Computed values

1. rhombohedral LaAlO$_3$, hafnium incorporated on the aluminum sublattice (Hf$_{Al}$): DD-RSH-CAM (remark: this charge state isn't settled) d$_{min}$(Hf–O), q = +1 2.02 Å, Hf off-site displacement, q = +1 0.00 Å